First-principles data

gas-phase abstraction Ir(cod)Cp + CH3 → Ir(cyclo[CH2CH2CHCHCH2CHCHCH])Cp + CH4, cod: 1,5-cyclooctadiene | ωB97X-D3(BJ) | q$_{Hirshfeld}$(Ir) in product 1: 0.19 e | interatomic distance R(C-H) of the newly created bond in the second product: 1.10 Å | BO_Mayer(C–H) of the new bond in product 2: 1.00 | Hirshfeld atomic charge of C in the second reaction product: -0.17 e